With r2SCAN, we obtain for Au6CdZn3 [P21/m] a ΔHf of -0.19 eV atom⁻¹.

With r2SCAN, we obtain for MgSi₁₆O₃₂ [P2/m] a ΔHf of -2.91 eV atom⁻¹.

With r2SCAN, we obtain for LaCu₂ [P6/mmm] a ΔHf of -0.20 eV atom⁻¹.

Calculations on CuPt-ordered GaAlAs2 [R3m] with HSE06 yield a ΔHf of -0.53 eV atom⁻¹.